DFT results

HSE06 predicts that an Al dopant on a Co site (next to 4 B, 2 Co and 9 Fe) in Fe3Co4NiB4 (Amm2, No. 38) (1 in 12) (remark: doubtful: the cell isn't fully relaxed) has a mean density of states in a window of roughly ±0.4 eV centred on EF of 0.244 states/eV per atom, a spin polarization around the Fermi energy of -4.28 %, a net spin magnetisation per cell of 42.61 μB and a largest local magnetic moment (spin contribution) of 3.004 μB.

PBEsol predicts that Fe3AuN (Pm-3m, No. 221) has a mean density of states in a window of roughly ±0.4 eV centred on EF of 0.967 states/eV per atom, a spin polarization around the Fermi energy of -57.29 %, a largest local magnetic moment (spin contribution) of 2.342 μB, an E_MCA (positive: easy axis, negative: easy plane) of 0.000 meV atom⁻¹, a magneto-crystalline anisotropy energy (MAE) per volume (positive values favour an easy axis) of 0.000 MJ/m³ and an orbital magnetic moment of the most magnetic element of 0.049 μB.

LDA gives Ag substituting for Ru (site 1 of 9) in Ru9Ir7 (P3m1) (11.1% Ag) a mean density of states in a window of roughly ±0.4 eV centred on EF of 0.946 states/eV per atom.

PBEsol+SOC gives a Lu dopant on an Y site in YCu2O4 (I41/a, No. 88) (1 in 4) a mean density of states in a window of roughly ±0.4 eV centred on EF of 0.396 states/eV per atom, a net spin magnetisation per cell of 3.378 μB, a largest local magnetic moment (spin contribution) of 0.230 μB and a largest absolute orbital contribution to an atom's magnetic moment of 0.009 μB.

WC predicts that Ni4PdAlGa2 (P4/mmm, No. 123) has a mean density of states in a window of roughly ±0.4 eV centred on EF of 0.423 states/eV per atom.

r2SCAN predicts that neutral interstitial Ar in CaMgIn (P31m, No. 157) (27-atom cell) has a mean density of states in a window of roughly ±0.4 eV centred on EF of 0.464 states/eV per atom.

r2SCAN gives a Ge dopant on a Co site in Mn2CoGa (F-43m, No. 216) (1 in 8) a mean density of states in a window of roughly ±0.4 eV centred on EF of 0.394 states/eV per atom, a spin polarization around the Fermi energy of -11.84 %, a net spin magnetisation per cell of 68.9 μB and a largest local magnetic moment (spin contribution) of 3.884 μB.

HSE06 predicts that Mg2LaSi2 (I4/mmm, No. 139) has a mean density of states in a window of roughly ±0.4 eV centred on EF of 0.362 states/eV per atom.